First-principles data

La2Rh (R-3m, no. 166), (11-20) slab, film thickness 4.2 Å; DFT-HSE06; D(E) averaged from about 0.2 eV below to about 0.2 eV above EF 1.220 states/eV per atom
K2LiAgTiS4 (P1); DFT-r2SCAN (remark: doubtful); harmonic average of the effective mass of holes over crystal directions 2.870 m₀
Sc3Zn4Si2 (P-62m, no. 189), (10-10) slab, film thickness 5.6 Å; DFT-PBEsol; D(E) averaged from about 0.2 eV below to about 0.2 eV above EF 0.493 states/eV per atom
Li4Sr4Bi3Sb (I4mm, no. 107); DFT-HSE06; E_form -1.0 eV per atom
gamma-Nb4N3 (I4/mmm), Mg substituting for Nb (5-fold site), 12.5% Mg; DFT-r2SCAN; D(E) averaged from about 0.4 eV below to about 0.4 eV above EF 0.342 states/eV per atom
ordered Ga0.2Al0.8P0.4As0.6 (R3m, no. 160), (11-20) slab, film thickness 7.9 Å; PET-OMAD-S (machine-learned potential); surface energy 0.8 J/m^2
Ba3Sc2ZrO9 (P-3m1, no. 164), Y replacing Sc (YSc), substituted fraction x = 1/4; DFT-HSE06; D(E) averaged from about 0.4 eV below to about 0.4 eV above EF 0.607 states/eV per atom
Ta2Co3Cu3 (Cm, no. 8), (010) slab, film thickness 5.4 Å; DFT-PBEsol; average distance from each atom to its closest neighbor 2.452 Å; vertical distance between the film's topmost and bottommost nuclei 3.591 Å; shortest interatomic distance 2.388 Å
Hf2ZrNi2Si3 (C2/m, no. 12), Ag replacing Ni (AgNi) (site 1 of 2), substituted fraction x = 1/12; DFT-r2SCAN; ΔE_sub 2.0 eV
RuCo4Al4Si (Amm2, no. 38); PET-OMat-S (machine-learned potential); G_Hill 107.2 GPa; E_VRH 270.2 GPa; max. Γ phonon freq. (computed cell) 422.2 cm⁻¹; ΔH_mix relative to RuCo4Al5 (Cmmm) and RuCo4Si5 (Cmmm) -37.23 meV per atom; isotropic Poisson ratio (VRH) 0.260; aggregate compressional wave velocity VP 7.059 km s⁻¹
RbMgCrF6 (P312, no. 149); DFT-PBEsol; largest single-site spin moment (m_max) 2.507 Bohr magnetons
Sc4AuGa3 (P4/mmm, no. 123); HISS; D(E) averaged from about 0.4 eV below to about 0.4 eV above EF 0.416 states/eV per atom